DFT results

PBEsol predicts that the (100) surface of Cd2Zn3S4Se (Imm2) (7.9 Å film) has a surface energy of 0.43 J/m^2. HSEsol gives CaAu10Cu2 (P-1) a density of states within about 0.4 eV of the Fermi energy of 0.230 states/eV per atom. HSE06+D3(BJ) gives a 2D sheet of ordered Hf0.5Zr0.5VS4 (C2/m) (2 layers) a net magnetization of 0.17 μB per atom. HSE06 gives ScNi6Ge4 (P-6m2) a density of states within about 0.4 eV of the Fermi energy of 0.367 states/eV per atom. PBEsol gives the (010) face of Ag2MgSiSSe3 (Cm) (16.2 Å film) a surface energy of 0.42 J/m^2. EAM (force field) gives Au2Ag4PdMg (Fmmm) an enthalpy of mixing ΔH_mix from the I4/mmm end members MgPdAu6 and MgPdAg6 of 2.751 meV atom⁻¹. rev-vdW-DF2 gives the (010) face of LaAs2 (lanthanum diarsenide) (P21/c) (3.4 Å film) (remark: doubtful: it includes the strain energy of another functional's geometry) a surface energy of 0.92 J/m^2. r2SCAN+SOC gives a Sn atom occupying an In lattice site (Sn_{In}) in In2Sr6NF (Fm-3m) (1 in 8) (remark: doubtful: it includes the strain energy of another functional's geometry) a substitution energy of -1.04 eV. r2SCAN+rVV10 gives Ti3Ir2NiSi3 (P-62m) an E_form of -0.81 eV per atom. HISS predicts that the (110) face of AgAu8Pd2 (C2/m) (7.8 Å film) has a theoretical band gap of 0.00 eV. r2SCAN predicts that PdIr2Zr (P4/mmm) has a density of states within about 0.4 eV of the Fermi energy of 0.662 states/eV per atom. r2SCAN gives Cu4Ag4PO5 (C2) (far pair) (remark: doubtful: the cells may be in different spin or electronic states, so their differences needn't come from the stated change) a density of states within about 0.4 eV of the Fermi energy of 0.282 states/eV per atom and a pair association energy (negative favors association) of -0.723 eV. LDA predicts that a thin film exposing the (0001) face of Co5Ru2 (about 14 Å thick ({111} on the underlying cubic axes)) has an E_vac − EF of 5.53 eV. optB88-vdW gives a 2D sheet of MoWTa2O11 (R3m) (1 layer) a theoretical band gap of 2.69 eV. WC predicts that TaNa2CsSe2S2 (Fmm2) (remark: doubtful: it includes the strain energy of another functional's geometry) has an E_form of -1.10 eV per atom. MS1 gives PbSrBa2O5 (P-42m) an E_form of -2.14 eV per atom. OFR2 gives the (110) face of Zn4Pt5W (P4/mmm) (7.9 Å film) a density of states within about 0.2 eV of the Fermi energy of 0.490 states/eV per atom. MACE-MPA-0 (machine-learned potential) predicts that AuScBaS3 (P21/m) has a lowest q = 0 optical phonon frequency ν_opt (minus sign if imaginary) of 38.76 1/cm. optB88-vdW gives the (010) face of Au4Pd3 (Immm) (5.9 Å film) (remark: doubtful: it includes the strain energy of another functional's geometry) a surface energy of 1.56 J/m^2. r2SCAN+SOC gives the (100) face of ordered CdS0.6Se0.2Te0.2 (Imm2) (8.5 Å film) (remark: doubtful: it includes the strain energy of another functional's geometry) a surface energy of 0.36 J/m^2. PBEsol+DMFT gives neutral B in an interstitial position (B_{i}) in Au2MnNb (P4/mmm) (32-atom cell) a largest long-lived d-shell local moment in the paramagnetic state of 3.675 μB and a maximum short-time (τ = 0) d-shell moment of 3.789 μB. BEEF-vdW gives La2PtSe (R-3m) (remark: doubtful) a Fermi velocity averaged over the Fermi surface of 2.547 10⁵ m/s. PET-MAD-S 1.6 (machine-learned potential) gives a Mg atom occupying an Al lattice site (Mg_{Al}) (next to 2 P and 2 Sb) in AlIn2PSb2 (Cm) (1 in 6) a substitution energy of -0.35 eV. PBEsol predicts that Ga5Co4Mn (P4/mmm) has a density of states within about 0.2 eV of the Fermi energy of 0.474 states/eV per atom, a spin polarization near the Fermi level of 1.52 %, a Hill-averaged shear modulus GH of 81.04 GPa, an E_Hill of 211.6 GPa, a stiffness matrix element C11 of 282.2 GPa and a stiffness matrix element C12 of 121.9 GPa. r2SCAN+SOC predicts that the (001) face of IrZr (Cmcm) (6.5 Å film) has an E_vac − EF of 4.25 eV. PBEsol gives HoNi2B2C (I4/mmm) a V/N of 10.5 Å3/atom. PBEsol gives a neutral vacant Al site (Va_{Al}) (site 2 of 2) in AlIn3NP3 (R3m) (48-atom cell, from the pure elements) a defect formation enthalpy ΔHf of 2.91 eV. r2SCAN gives the (001) surface of WGe2 (Pnma) (12.8 Å film) a mean distance to the closest neighbouring atom of 2.584 Å, a separation of the film's two opposite outermost atomic planes of 11.15 Å and a closest atom–atom distance of 2.524 Å. GW (G0W0@r2SCAN) gives RhIrP4 (Pc) a median optical transition energy of 4.542 eV. rMS-RPBEl predicts that the (110) face of Ag5Pt3 (P4/mmm) (9.9 Å film) (remark: doubtful: it includes the strain energy of another functional's geometry) has a surface energy of 1.24 J/m^2. LDA predicts that the (010) face of SnPb3S4 (P21/m) (8.3 Å film) (remark: doubtful: it includes the strain energy of another functional's geometry) has a surface energy of 0.35 J/m^2. HSE06 predicts that MgSe (P3121) has a V/N of 20.3 Å3/atom.